First-principles data

- bare (100)-oriented TiN surface, ordered monolayer of the amine C10H6F17N (R-NH2 → RNH2*, R = 1H,1H,2H,2H-perfluorodecyl): optB88-vdW on rev-vdW-DF2 geometries (remark: not checked against measurements; a small difference, which magnifies errors) reaction energy per added molecule (on going from 2.80 to 3.20 per nm², negative if favourable) -2.4 eV, reaction energy per added molecule (on going from 3.20 to 3.74 per nm², negative if favourable) -1.7 eV
- unmodified aluminum (111), ordered monolayer of the alcohol C18H38O (R-OH → RO* + ½ H2, R = octadecyl): r2SCAN+rVV10 on rev-vdW-DF2 geometries (remark: not checked against measurements; a thicker slab binds a little more weakly; a small difference, which magnifies errors) reaction energy per added molecule (on going from 3.63 to 4.15 per nm², negative if favourable) -2.6 eV, reaction energy per added molecule (on going from 4.15 to 4.84 per nm², negative if favourable) -1.3 eV